Calculated properties

Zn2AlTaN4 (Pna21)
functional: DFT-r2SCAN
r2SCAN Boltzmann-transport lattice thermal conductivity κ_l along the best-conducting direction at 300 K: 40.43 W/(m K)

ordered SiTe0.5S0.5 (Cc, monoclinic), temperature: 300
functional: r2SCAN+rVV10
r2SCAN Boltzmann-transport lattice thermal conductivity κ_l along the best-conducting direction at 300 K: 6.02 W/(m K)
average lattice thermal conductivity κ_L at 300 K without isotope scattering (Boltzmann transport equation, r2SCAN): 4.01 W/(m K)
four-phonon (4ph) share of scattering among the phonons responsible for heat transport at 300 K from the Peierls–Boltzmann equation in r2SCAN: 10.8 %
κ-weighted median phonon MFP (r2SCAN, BTE, 300 K): 14.5 nm
lattice thermal conductivity κ_a at 300 K from r2SCAN BTE calculations: 6.02 W/(m K)
b-axis κ_l at T = 300 K obtained by solving the BTE with the r²SCAN functional: 5.13 W/(m K)

Be6SiO8 (Cmc21)
functional: DFT-r2SCAN
r2SCAN Boltzmann-transport lattice thermal conductivity κ_l along the best-conducting direction at 300 K: 124.29 W/(m K)

Mo2CaO4 (P-1, triclinic), temperature: 300
functional: DFT-r2SCAN
r2SCAN Boltzmann-transport lattice thermal conductivity κ_l along the best-conducting direction at 300 K: 25.19 W/(m K)
average lattice thermal conductivity κ_L at 300 K without isotope scattering (Boltzmann transport equation, r2SCAN): 21.83 W/(m K)
four-phonon (4ph) share of scattering among the phonons responsible for heat transport at 300 K from the Peierls–Boltzmann equation in r2SCAN: 2.0 %
κ-weighted median phonon MFP (r2SCAN, BTE, 300 K): 93.1 nm
lattice thermal conductivity κ_a at 300 K from r2SCAN BTE calculations: 24.51 W/(m K)
b-axis κ_l at T = 300 K obtained by solving the BTE with the r²SCAN functional: 24.97 W/(m K)

wurtzite magnesium telluride (P63mc, hexagonal)
functional: r2SCAN+rVV10
r2SCAN Boltzmann-transport lattice thermal conductivity κ_l along the best-conducting direction at 300 K: 15.24 W/(m K)

Cs3AlBi2 (C2/m), temperature: 300
functional: r2SCAN+rVV10
r2SCAN Boltzmann-transport lattice thermal conductivity κ_l along the best-conducting direction at 300 K: 0.30 W/(m K)
average lattice thermal conductivity κ_L at 300 K without isotope scattering (Boltzmann transport equation, r2SCAN): 0.26 W/(m K)
four-phonon (4ph) share of scattering among the phonons responsible for heat transport at 300 K from the Peierls–Boltzmann equation in r2SCAN: 15.3 %
κ-weighted median phonon MFP (r2SCAN, BTE, 300 K): 7.9 nm
lattice thermal conductivity κ_a at 300 K from r2SCAN BTE calculations: 0.22 W/(m K)
b-axis κ_l at T = 300 K obtained by solving the BTE with the r²SCAN functional: 0.27 W/(m K)

ZnCdHg2S4 (I-4, tetragonal), temperature: 300
functional: r2SCAN+rVV10
r2SCAN Boltzmann-transport lattice thermal conductivity κ_l along the best-conducting direction at 300 K: 0.74 W/(m K)
average lattice thermal conductivity κ_L at 300 K without isotope scattering (Boltzmann transport equation, r2SCAN): 0.73 W/(m K)
Γ_4ph/Γ_total of heat-carrying phonons (r2SCAN+vdW, 300 K): 35 %
κ-weighted median phonon MFP (r2SCAN, BTE, 300 K): 7.8 nm
lattice thermal conductivity κ_a at 300 K from r2SCAN BTE calculations: 0.74 W/(m K)
b-axis κ_l at T = 300 K obtained by solving the BTE with the r²SCAN functional: 0.74 W/(m K)

TiPdPb (F-43m), temperature: 300
functional: DFT-r2SCAN
r2SCAN Boltzmann-transport lattice thermal conductivity κ_l along the best-conducting direction at 300 K: 9.08 W/(m K)
average lattice thermal conductivity κ_L at 300 K without isotope scattering (Boltzmann transport equation, r2SCAN): 9.24 W/(m K)
four-phonon (4ph) share of scattering among the phonons responsible for heat transport at 300 K from the Peierls–Boltzmann equation in r2SCAN: 10.0 %
κ-weighted median phonon MFP (r2SCAN, BTE, 300 K): 131.6 nm
lattice thermal conductivity κ_a at 300 K from r2SCAN BTE calculations: 9.08 W/(m K)
b-axis κ_l at T = 300 K obtained by solving the BTE with the r²SCAN functional: 9.08 W/(m K)

SnBeCu2Te4 (I-4, tetragonal)
functional: r2SCAN+rVV10
r2SCAN Boltzmann-transport lattice thermal conductivity κ_l along the best-conducting direction at 300 K: 9.84 W/(m K)

Zr2Co2SnTe (P-4m2), temperature: 300
functional: r2SCAN+rVV10
r2SCAN Boltzmann-transport lattice thermal conductivity κ_l along the best-conducting direction at 300 K: 20.81 W/(m K)
average lattice thermal conductivity κ_L at 300 K without isotope scattering (Boltzmann transport equation, r2SCAN): 22.06 W/(m K)
four-phonon (4ph) share of scattering among the phonons responsible for heat transport at 300 K from the Peierls–Boltzmann equation in r2SCAN: 4.4 %
κ-weighted median phonon MFP (r2SCAN, BTE, 300 K): 38.4 nm
lattice thermal conductivity κ_a at 300 K from r2SCAN BTE calculations: 20.36 W/(m K)
b-axis κ_l at T = 300 K obtained by solving the BTE with the r²SCAN functional: 20.36 W/(m K)

gallium monoxide (GaO) (Pbca, orthorhombic), temperature: 300
functional: DFT-r2SCAN
r2SCAN Boltzmann-transport lattice thermal conductivity κ_l along the best-conducting direction at 300 K: 25.41 W/(m K)
average lattice thermal conductivity κ_L at 300 K without isotope scattering (Boltzmann transport equation, r2SCAN): 23.72 W/(m K)
four-phonon (4ph) share of scattering among the phonons responsible for heat transport at 300 K from the Peierls–Boltzmann equation in r2SCAN: 5.8 %
κ-weighted median phonon MFP (r2SCAN, BTE, 300 K): 147.3 nm
lattice thermal conductivity κ_a at 300 K from r2SCAN BTE calculations: 24.30 W/(m K)
b-axis κ_l at T = 300 K obtained by solving the BTE with the r²SCAN functional: 20.13 W/(m K)

Zn2HgRb2GeTe6 (C2/c, monoclinic), temperature: 300
functional: r2SCAN+rVV10
r2SCAN Boltzmann-transport lattice thermal conductivity κ_l along the best-conducting direction at 300 K: 0.33 W/(m K)
average lattice thermal conductivity κ_L at 300 K without isotope scattering (Boltzmann transport equation, r2SCAN): 0.29 W/(m K)
four-phonon (4ph) share of scattering among the phonons responsible for heat transport at 300 K from the Peierls–Boltzmann equation in r2SCAN: 22.2 %
κ-weighted median phonon MFP (r2SCAN, BTE, 300 K): 6.5 nm
lattice thermal conductivity κ_a at 300 K from r2SCAN BTE calculations: 0.33 W/(m K)
b-axis κ_l at T = 300 K obtained by solving the BTE with the r²SCAN functional: 0.33 W/(m K)

BiNaTeSe (F-43m, cubic)
functional: r2SCAN+rVV10
r2SCAN Boltzmann-transport lattice thermal conductivity κ_l along the best-conducting direction at 300 K: 1.09 W/(m K)

ZnSb2 (P41212, tetragonal), temperature: 300
functional: DFT-r2SCAN
r2SCAN Boltzmann-transport lattice thermal conductivity κ_l along the best-conducting direction at 300 K: 7.07 W/(m K)
average lattice thermal conductivity κ_L at 300 K without isotope scattering (Boltzmann transport equation, r2SCAN): 6.50 W/(m K)
four-phonon (4ph) share of scattering among the phonons responsible for heat transport at 300 K from the Peierls–Boltzmann equation in r2SCAN: 8.5 %
κ-weighted median phonon MFP (r2SCAN, BTE, 300 K): 188.8 nm
lattice thermal conductivity κ_a at 300 K from r2SCAN BTE calculations: 7.07 W/(m K)
b-axis κ_l at T = 300 K obtained by solving the BTE with the r²SCAN functional: 7.07 W/(m K)

MgAl2Nb4O10 (Pnnm), temperature: 300
functional: DFT-r2SCAN
r2SCAN Boltzmann-transport lattice thermal conductivity κ_l along the best-conducting direction at 300 K: 56.83 W/(m K)
average lattice thermal conductivity κ_L at 300 K without isotope scattering (Boltzmann transport equation, r2SCAN): 34.48 W/(m K)
four-phonon (4ph) share of scattering among the phonons responsible for heat transport at 300 K from the Peierls–Boltzmann equation in r2SCAN: 2.6 %
κ-weighted median phonon MFP (r2SCAN, BTE, 300 K): 52.5 nm
lattice thermal conductivity κ_a at 300 K from r2SCAN BTE calculations: 39.88 W/(m K)
b-axis κ_l at T = 300 K obtained by solving the BTE with the r²SCAN functional: 5.66 W/(m K)

YGeTaO6 (P312), temperature: 300
functional: DFT-r2SCAN
r2SCAN Boltzmann-transport lattice thermal conductivity κ_l along the best-conducting direction at 300 K: 8.01 W/(m K)
average lattice thermal conductivity κ_L at 300 K without isotope scattering (Boltzmann transport equation, r2SCAN): 7.32 W/(m K)
four-phonon (4ph) share of scattering among the phonons responsible for heat transport at 300 K from the Peierls–Boltzmann equation in r2SCAN: 3.7 %
κ-weighted median phonon MFP (r2SCAN, BTE, 300 K): 48.4 nm
lattice thermal conductivity κ_a at 300 K from r2SCAN BTE calculations: 8.01 W/(m K)
b-axis κ_l at T = 300 K obtained by solving the BTE with the r²SCAN functional: 8.01 W/(m K)

W2AlLiSi3N8 (Cm, monoclinic), temperature: 300
functional: DFT-r2SCAN
r2SCAN Boltzmann-transport lattice thermal conductivity κ_l along the best-conducting direction at 300 K: 151.37 W/(m K)
average lattice thermal conductivity κ_L at 300 K without isotope scattering (Boltzmann transport equation, r2SCAN): 105.13 W/(m K)
four-phonon (4ph) share of scattering among the phonons responsible for heat transport at 300 K from the Peierls–Boltzmann equation in r2SCAN: 2.6 %
κ-weighted median phonon MFP (r2SCAN, BTE, 300 K): 220.9 nm
lattice thermal conductivity κ_a at 300 K from r2SCAN BTE calculations: 9.36 W/(m K)
b-axis κ_l at T = 300 K obtained by solving the BTE with the r²SCAN functional: 151.37 W/(m K)

Cu2BeGeS4 (I-4), temperature: 300
functional: DFT-r2SCAN
r2SCAN Boltzmann-transport lattice thermal conductivity κ_l along the best-conducting direction at 300 K: 8.32 W/(m K)
average lattice thermal conductivity κ_L at 300 K without isotope scattering (Boltzmann transport equation, r2SCAN): 8.39 W/(m K)
four-phonon (4ph) share of scattering among the phonons responsible for heat transport at 300 K from the Peierls–Boltzmann equation in r2SCAN: 11.4 %
κ-weighted median phonon MFP (r2SCAN, BTE, 300 K): 161.0 nm
lattice thermal conductivity κ_a at 300 K from r2SCAN BTE calculations: 8.32 W/(m K)
b-axis κ_l at T = 300 K obtained by solving the BTE with the r²SCAN functional: 8.32 W/(m K)

NaMgBrCl2 (Pnma), temperature: 300
functional: DFT-r2SCAN
r2SCAN Boltzmann-transport lattice thermal conductivity κ_l along the best-conducting direction at 300 K: 1.37 W/(m K)
average lattice thermal conductivity κ_L at 300 K without isotope scattering (Boltzmann transport equation, r2SCAN): 1.31 W/(m K)
four-phonon (4ph) share of scattering among the phonons responsible for heat transport at 300 K from the Peierls–Boltzmann equation in r2SCAN: 12.0 %
κ-weighted median phonon MFP (r2SCAN, BTE, 300 K): 9.7 nm
lattice thermal conductivity κ_a at 300 K from r2SCAN BTE calculations: 1.37 W/(m K)
b-axis κ_l at T = 300 K obtained by solving the BTE with the r²SCAN functional: 1.30 W/(m K)

Zn2OSe (I-42d, tetragonal)
functional: DFT-r2SCAN
r2SCAN Boltzmann-transport lattice thermal conductivity κ_l along the best-conducting direction at 300 K: 12.28 W/(m K)

Ga3La2NaGeAs4O2 (P21/m, monoclinic), temperature: 300
functional: DFT-r2SCAN
r2SCAN Boltzmann-transport lattice thermal conductivity κ_l along the best-conducting direction at 300 K: 5.78 W/(m K)
average lattice thermal conductivity κ_L at 300 K without isotope scattering (Boltzmann transport equation, r2SCAN): 4.12 W/(m K)
four-phonon (4ph) share of scattering among the phonons responsible for heat transport at 300 K from the Peierls–Boltzmann equation in r2SCAN: 9.2 %
κ-weighted median phonon MFP (r2SCAN, BTE, 300 K): 21.6 nm
lattice thermal conductivity κ_a at 300 K from r2SCAN BTE calculations: 5.17 W/(m K)
b-axis κ_l at T = 300 K obtained by solving the BTE with the r²SCAN functional: 5.78 W/(m K)

hafnium oxysulfide (HfOS) (P213, cubic), temperature: 300
functional: r2SCAN+rVV10
r2SCAN Boltzmann-transport lattice thermal conductivity κ_l along the best-conducting direction at 300 K: 9.63 W/(m K)
average lattice thermal conductivity κ_L at 300 K without isotope scattering (Boltzmann transport equation, r2SCAN): 9.73 W/(m K)
four-phonon (4ph) share of scattering among the phonons responsible for heat transport at 300 K from the Peierls–Boltzmann equation in r2SCAN: 2.5 %
κ-weighted median phonon MFP (r2SCAN, BTE, 300 K): 56.2 nm
lattice thermal conductivity κ_a at 300 K from r2SCAN BTE calculations: 9.63 W/(m K)
b-axis κ_l at T = 300 K obtained by solving the BTE with the r²SCAN functional: 9.63 W/(m K)

LuSi3O (P-3m1), temperature: 300
functional: r2SCAN+rVV10
r2SCAN Boltzmann-transport lattice thermal conductivity κ_l along the best-conducting direction at 300 K: 22.19 W/(m K)
average lattice thermal conductivity κ_L at 300 K without isotope scattering (Boltzmann transport equation, r2SCAN): 17.49 W/(m K)
four-phonon (4ph) share of scattering among the phonons responsible for heat transport at 300 K from the Peierls–Boltzmann equation in r2SCAN: 4.2 %
κ-weighted median phonon MFP (r2SCAN, BTE, 300 K): 36.3 nm
lattice thermal conductivity κ_a at 300 K from r2SCAN BTE calculations: 22.19 W/(m K)
b-axis κ_l at T = 300 K obtained by solving the BTE with the r²SCAN functional: 22.19 W/(m K)

GaHgCsSe3 (C2/c, monoclinic), temperature: 300
functional: DFT-r2SCAN
r2SCAN Boltzmann-transport lattice thermal conductivity κ_l along the best-conducting direction at 300 K: 0.64 W/(m K)
average lattice thermal conductivity κ_L at 300 K without isotope scattering (Boltzmann transport equation, r2SCAN): 0.52 W/(m K)
four-phonon (4ph) share of scattering among the phonons responsible for heat transport at 300 K from the Peierls–Boltzmann equation in r2SCAN: 18.1 %
κ-weighted median phonon MFP (r2SCAN, BTE, 300 K): 11.6 nm
lattice thermal conductivity κ_a at 300 K from r2SCAN BTE calculations: 0.64 W/(m K)
b-axis κ_l at T = 300 K obtained by solving the BTE with the r²SCAN functional: 0.64 W/(m K)